Formula & Symmetry & Case & Functional & Remark & Result \\
\hline
C-type yttrium sesquioxide & - & Y-site vanadium (site 1 of 2), 1-in-16 replacement & LAK & - & net μ$_{spin}$ per cell 2 μB; maximum atom-resolved spin moment 1.871 μB \\
Ag$_2$GaBO$_4$ & I$\bar{4}$, #82 & Ag-site Ni (site 2 of 2), dopant: Ni, 25% & PBEsol+SOC & - & net μ$_{spin}$ per cell 1.045 μB; maximum atom-resolved spin moment 0.987 μB; magnitude of the largest atomic orbital magnetic moment 0.218 μB \\
MnGa2Se4 & I-4 & Ag substituting for Mn, 1 in 5 & PBEsol & - & net μ$_{spin}$ per cell 19 μB; maximum atom-resolved spin moment 4.085 μB \\
α-tellurium(IV) oxide & - & Te-site W, 1-in-8 replacement & PBEsol & - & net μ$_{spin}$ per cell 2 μB \\
NaAgGa$_2$S$_4$ & I$\bar{4}$, #82 & neutral Ga monovacancy (site 2 of 2), 32-atom supercell & PBEsol & doubtful: the moment doesn't fit the electron count, so bands are partly filled on this k-mesh & net μ$_{spin}$ per cell 1.828 μB; maximum atom-resolved spin moment 0.130 μB \\
CsCO3 & R-3c & neutral Cs vacancy, 40-atom cell & MGGAC & doubtful: the moment doesn't fit the electron count, so bands are partly filled on this k-mesh & net μ$_{spin}$ per cell 3.257 μB; maximum atom-resolved spin moment 0.313 μB \\
RbKAuSb & P2$_1$/m, #11 & Rb-site Ca, 1-in-8 replacement & r²SCAN+D3(BJ) & doubtful & net μ$_{spin}$ per cell 0.000 μB; maximum atom-resolved spin moment 0.000 μB \\
cerium ditelluride & P4/nmm, #129 & neutral Te monovacancy (8-fold site), 24-atom supercell & PBEsol+SOC & doubtful & net μ$_{spin}$ per cell 5.113 μB \\
Cs$_3$LaI$_6$ & P4$_2$/m, #84 & La-site Sr, 1-in-4 replacement & r2SCAN & - & net μ$_{spin}$ per cell 1 μB; maximum atom-resolved spin moment 0.166 μB \\
TlCr$_5$Se$_8$ & P$\bar{1}$, #2 & Cr-site Ti (site 1 of 3), 1-in-10 replacement & PBEsol & - & net μ$_{spin}$ per cell 26 μB; maximum atom-resolved spin moment 2.850 μB \\
In$_2$AlPAs$_2$ & P3m1, #156 & neutral P monovacancy (next to 3 Al and 1 In), 48-atom supercell & r²SCAN+D3(BJ)-ATM & doubtful: the moment doesn't fit the electron count, so bands are partly filled on this k-mesh & net μ$_{spin}$ per cell 0.778 μB; maximum atom-resolved spin moment 0.071 μB \\
carbon & R$\bar{3}$m, #166 & substitutional P (site 1 of 2), 1-in-64 replacement & rMS-RPBEl & - & net μ$_{spin}$ per cell 1 μB; maximum atom-resolved spin moment 0.077 μB \\